formula; space group; system; functional; result
Ag2Pt; P-3m1, #164; (01-11)-oriented surface; DFT-r2SCAN; work function 4.74 eV
ZnRuTh; Pnma, #62; -; DFT-PBEsol; enthalpy of formation -0.43 eV atom⁻¹
Ta2NaN3; P-3m1, #164; -; DFT-r2SCAN; computed band gap Eg 0.00 eV
Ru4SiP; Pmn2_1, #31; -; DFT-r2SCAN; enthalpy of formation -0.43 eV atom⁻¹